{"compound": "GdCo3Ga2", "space_group": "P6/mmm", "system": "V_Gd⁰ center (6-fold site), supercell size: 36 atoms", "method": "PBEsol", "remark": "doubtful", "net spin magnetic moment per cell [Bohr magnetons]": 43.36}
{"compound": "InAl5", "space_group": "P4/mmm", "system": "(110) surface, 6.3 Å film", "method": "PBEsol", "remark": "doubtful", "electronic density of states near the Fermi level (within about 0.2 eV) [states/eV per atom]": 0.435}
{"compound": "delta-TiH2", "space_group": "Fm-3m", "system": "(111) surface, 12.6 Å film", "method": "PBEsol", "remark": "doubtful: the average over energy may be far from the value at the Fermi level itself, and can even change the other way", "electronic density of states near the Fermi level (within about 0.2 eV) [states/eV per atom]": 0.700}
{"compound": "HgRhF6", "space_group": "R-3", "system": "V_Hg⁰ center, supercell size: 32 atoms", "method": "r²SCAN", "average outward breathing displacement of the defect's nearest neighbours [Å]": 0.012, "greatest distance moved by any host atom [Å]": 0.112}
{"compound": "Zr4TaS10", "space_group": "C2/m", "system": "sheet, 1 layer", "method": "r²SCAN", "remark": "doubtful: it includes the strain energy of another functional's geometry", "heat of formation [eV atom⁻¹]": -1.66}
{"compound": "Ga3Al2P3Sb2", "space_group": "R3m", "system": "(11-20) surface, 8.1 Å film", "method": "r²SCAN", "ionization potential (IP) [eV]": 5.23}
{"compound": "CoGaGe(1 1 0) surface", "space_group": "F-43m", "system": "11.8 Å thick film", "method": "BEEF-vdW", "WF [eV]": 4.78}
{"compound": "CrPdAgAu", "space_group": "Pmmm", "method": "HSE06", "Hill-averaged Poisson ratio": 0.340, "longitudinal wave velocity of the polycrystalline aggregate [km s⁻¹]": 3.864, "polycrystalline shear wave velocity [km s⁻¹]": 1.904, "Debye temperature derived from elastic moduli [K]": 250.2}
{"compound": "Sc4NbCo5", "space_group": "P4/mmm", "method": "PBEsol", "remark": "without LO-TO splitting", "highest optical phonon frequency at Γ [cm⁻¹]": 313}
{"compound": "SrAg6F8", "space_group": "R-3", "system": "V_Ag⁰ center, supercell size: 30 atoms", "method": "PBEsol", "net spin magnetic moment per cell [Bohr magnetons]": 0.993, "largest single-site spin moment (m_max) [Bohr magnetons]": 0.156}
{"compound": "corundum-type In2O3", "system": "Ir_In center, substituted fraction x = 1/12", "method": "vdW-DF2", "net spin magnetic moment per cell [Bohr magnetons]": 0.060, "largest single-site spin moment (m_max) [Bohr magnetons]": 0.042}
{"compound": "In2GaTe2Se(1 0 0) surface", "space_group": "I4mm", "system": "8.4 Å thick film", "method": "HISS", "electronic density of states near the Fermi level (within about 0.2 eV) [states/eV per atom]": 0.303}